DFT results

Task: estimate the rev-vdW-DF2 result for the H-transfer step from adsorbed CH₃C(CH₂)CH₃ to the Ru(0001) surface, CH₃C(CH₂)CH₃* → CH₃C(CH)CH₃* + H*.
Answer: transition-state C–H bond length for the bond being broken 1.57 angstrom, rigid-slab imaginary frequency at the first-order saddle point, given as a positive number 819 cm^-1, net Bader charge of the adsorbate at the transition state -0.37 e and ZPVE correction to the forward barrier height -0.13 eV